## intermediate 2 of the Zr(OH)<sub>3</sub>-OZr(OH)<sub>3</sub> + H<sub>2</sub>PO<sub>4</sub>⁻ reaction in water (Zr–O scission, cluster model of ZrO<sub>2</sub>), 3 further explicit waters, etchant at 1 mol/L, a path on which the metal first binds the new group; at this point: with the bond whole and a new group other than water on the metal
ωB97M-V/SMD//B3LYP-D4 results
Zr-O Wiberg bond order (bond to the leaving group): 0.21
intrinsic atomic orbital charge on the leaving O: -0.70 e